## Ba$_{2}$SrO$_{3}$ (P-3m1), p-type transport
r2SCAN + spin-orbit coupling results
Seebeck coefficient at 300 K (doping 1e+18 per cm³): 723 μV/K
Seebeck coefficient at 300 K (doping 1e+19 per cm³): 525 μV/K
Seebeck coefficient at 300 K (doping 1e+20 per cm³): 330 μV/K
Seebeck coefficient at 300 K (doping 1e+21 per cm³): 156 μV/K

## Ba$_{2}$Ti$_{6}$O$_{11}$N$_{2}$ (Cm), p-type transport
HSE06 + spin-orbit coupling results
Seebeck coefficient at 300 K (doping 1e+18 per cm³): 694 μV/K
Seebeck coefficient at 300 K (doping 1e+19 per cm³): 496 μV/K
Seebeck coefficient at 300 K (doping 1e+20 per cm³): 296 μV/K
Seebeck coefficient at 300 K (doping 1e+21 per cm³): 91 μV/K

## YOF (Fddd), p-type transport
HSE06 + spin-orbit coupling results
Seebeck coefficient at 300 K (doping 1e+18 per cm³): 696 μV/K
Seebeck coefficient at 300 K (doping 1e+19 per cm³): 498 μV/K
Seebeck coefficient at 300 K (doping 1e+20 per cm³): 305 μV/K
Seebeck coefficient at 300 K (doping 1e+21 per cm³): 146 μV/K

## SnC$_{2}$O$_{4}$ (C2/c), conduction electrons
HSE06 + spin-orbit coupling results
Seebeck coefficient at 300 K (doping 1e+18 per cm³): -726 μV/K
Seebeck coefficient at 300 K (doping 1e+19 per cm³): -527 μV/K
Seebeck coefficient at 300 K (doping 1e+20 per cm³): -330 μV/K
Seebeck coefficient at 300 K (doping 1e+21 per cm³): -143 μV/K

## Ag3AsS4 (Pmn21), electrons
r2SCAN + spin-orbit coupling results
remark: The undoped crystal's own electrons and holes change the coefficient by 10 μV/K or more up to 10¹⁸ per cm³ at 900 K, and the second set's often at heavier doping and lower temperature too. Those values hang on the gap, and on giving electrons and holes the same relaxation time. r2SCAN usually makes a gap too narrow. HSE06 gives these bands a gap of 1.56 eV
Seebeck coefficient at 300 K (doping 1e+18 per cm³): -276 μV/K
Seebeck coefficient at 300 K (doping 1e+19 per cm³): -111 μV/K
Seebeck coefficient at 300 K (doping 1e+20 per cm³): -33 μV/K

## BaSrMgP$_{2}$ (Cmc2$_{1}$), conduction electrons
HSE06 + spin-orbit coupling results
Seebeck coefficient at 300 K (doping 1e+18 per cm³): -396 μV/K
Seebeck coefficient at 300 K (doping 1e+19 per cm³): -206 μV/K
Seebeck coefficient at 300 K (doping 1e+20 per cm³): -66 μV/K

## SrBi$_{2}$ZrO$_{6}$ (R3), conduction electrons
r2SCAN + spin-orbit coupling results
Seebeck coefficient at 300 K (doping 1e+18 per cm³): -595 μV/K
Seebeck coefficient at 300 K (doping 1e+19 per cm³): -397 μV/K
Seebeck coefficient at 300 K (doping 1e+20 per cm³): -207 μV/K
Seebeck coefficient at 300 K (doping 1e+21 per cm³): -56 μV/K

## columbite-type MgNb$_{2}$O$_{6}$, conduction electrons
r2SCAN + spin-orbit coupling results
remark: The electrons are so heavy that they may hop rather than move in bands, which the calculation assumes
Seebeck coefficient at 300 K (doping 1e+18 per cm³): -757 μV/K
Seebeck coefficient at 300 K (doping 1e+19 per cm³): -558 μV/K
Seebeck coefficient at 300 K (doping 1e+20 per cm³): -362 μV/K
Seebeck coefficient at 300 K (doping 1e+21 per cm³): -174 μV/K

## RbAsO$_{2}$ (Pbcm), conduction electrons
HSE06 + spin-orbit coupling results
Seebeck coefficient at 300 K (doping 1e+18 per cm³): -726 μV/K
Seebeck coefficient at 300 K (doping 1e+19 per cm³): -528 μV/K
Seebeck coefficient at 300 K (doping 1e+20 per cm³): -330 μV/K
Seebeck coefficient at 300 K (doping 1e+21 per cm³): -137 μV/K

## Sc$_{2}$(CN$_{2}$)$_{3}$ (R-3c), p-type transport
HSE06 + spin-orbit coupling results
Seebeck coefficient at 300 K (doping 1e+18 per cm³): 782 μV/K
Seebeck coefficient at 300 K (doping 1e+19 per cm³): 584 μV/K
Seebeck coefficient at 300 K (doping 1e+20 per cm³): 385 μV/K
Seebeck coefficient at 300 K (doping 1e+21 per cm³): 188 μV/K

## AgScMo$_{2}$O$_{8}$ (P-3m1), p-type transport
HSE06 + spin-orbit coupling results
remark: The holes are so heavy that they may hop rather than move in bands, which the calculation assumes
Seebeck coefficient at 300 K (doping 1e+18 per cm³): 806 μV/K
Seebeck coefficient at 300 K (doping 1e+19 per cm³): 608 μV/K
Seebeck coefficient at 300 K (doping 1e+20 per cm³): 409 μV/K
Seebeck coefficient at 300 K (doping 1e+21 per cm³): 212 μV/K

## Ta$_{2}$Rh$_{2}$InSb (I-42d), p-type transport
r2SCAN + spin-orbit coupling results
remark: The undoped crystal's own electrons and holes change the coefficient by 10 μV/K or more up to 10¹⁹ per cm³ at 900 K, and the second set's often at heavier doping and lower temperature too. Those values hang on the gap, and on giving electrons and holes the same relaxation time. HSE06 gives these bands a gap of 1.21 eV
Seebeck coefficient at 300 K (doping 1e+18 per cm³): 480 μV/K
Seebeck coefficient at 300 K (doping 1e+19 per cm³): 288 μV/K
Seebeck coefficient at 300 K (doping 1e+20 per cm³): 128 μV/K
Seebeck coefficient at 300 K (doping 1e+21 per cm³): 47 μV/K

## Si(CN$_{2}$)$_{2}$ (Pn-3m), conduction electrons
r2SCAN + spin-orbit coupling results
Seebeck coefficient at 300 K (doping 1e+18 per cm³): -711 μV/K
Seebeck coefficient at 300 K (doping 1e+19 per cm³): -512 μV/K
Seebeck coefficient at 300 K (doping 1e+20 per cm³): -316 μV/K
Seebeck coefficient at 300 K (doping 1e+21 per cm³): -128 μV/K

## Mg$_{2}$InSbO$_{6}$ (R3), p-type transport
HSE06 + spin-orbit coupling results
Seebeck coefficient at 300 K (doping 1e+18 per cm³): 800 μV/K
Seebeck coefficient at 300 K (doping 1e+19 per cm³): 601 μV/K
Seebeck coefficient at 300 K (doping 1e+20 per cm³): 403 μV/K
Seebeck coefficient at 300 K (doping 1e+21 per cm³): 207 μV/K

## BaSrCaSeO$_{6}$ (F-43m), conduction electrons
r2SCAN + spin-orbit coupling results
Seebeck coefficient at 300 K (doping 1e+18 per cm³): -415 μV/K
Seebeck coefficient at 300 K (doping 1e+19 per cm³): -224 μV/K
Seebeck coefficient at 300 K (doping 1e+20 per cm³): -76 μV/K
Seebeck coefficient at 300 K (doping 1e+21 per cm³): -51 μV/K

## C$_{16}$H$_{16}$I$_{2}$O$_{14}$Zn$_{2}$ (C2), p-type transport
r2SCAN + spin-orbit coupling results
remark: The holes are so heavy that they may hop rather than move in bands, which the calculation assumes
Seebeck coefficient at 300 K (doping 1e+18 per cm³): 671 μV/K
Seebeck coefficient at 300 K (doping 1e+19 per cm³): 473 μV/K
Seebeck coefficient at 300 K (doping 1e+20 per cm³): 274 μV/K
Seebeck coefficient at 300 K (doping 1e+21 per cm³): 66 μV/K